Q: What does vdW-DF3-opt2 give for Al2GeO5(001) [Cmcm, No. 63] (14.2 Å slab)?
A: The ionization potential is 8.18 eV.

Q: What does LDA give for Li substituting for Zr in rock-salt ZrN [Fm-3m] (12.5% Li)?
A: The electronic DOS in a window of about ±0.4 eV centered on the Fermi energy is 0.255 states/eV per atom.

Q: What does HSE06 give for a neutral Rh-on-Zn antisite in Sc2Rh5ZnB2 [P4/mbm] (40-atom cell, from the pure elements) (remark: doubtful: it includes the strain energy of another functional's geometry)?
A: The E_f is 2.07 eV.

Q: What does r2SCAN give for Zr5Ru [P4/mmm, No. 123]?
A: The E_form is -0.21 eV atom⁻¹.

Q: What does LDA give for Ag2HgGeSe3Te(010) [Cm, No. 8] (8.4 Å slab)?
A: The electron affinity is 4.64 eV.

Q: What does MN12-SX give for C substituting for B in CaBSi [P-6m2] (25% C)?
A: The electronic DOS in a window of about ±0.4 eV centered on the Fermi energy is 0.283 states/eV per atom.

Task: estimate the HSE06 result for tetragonal scheelite lutetium niobate(001) (5.4 Å slab).
Answer: theoretical minimum vertical band gap 5.937 eV

Task: estimate the r2SCAN result for MnFe3(0001) [P6_3/mmc, No. 194] (9.7 Å slab).
Answer: total magnetic moment per atom 3.11 Bohr magnetons per atom